Calculated properties

rev-vdW-DF2 predicts that the band of the antisymmetric Si-C stretch of CH3 bonded to Si (mixed with the rock of CH3 bonded to Si; skeletal bend at Si bonded to two C and two O; one mode per cell) at the reacting site after the step O-H* + SiMe3(OEt) → O-SiMe2(OEt)* + CH4 on α-cristobalite SiO2(101) with 4.9 single silanols per nm² (1.6 nm² cell) (remark: not checked against measurements; the product may have lower forms) has an infrared intensity per cell for polarization perpendicular to the surface of 1.6 km/mol.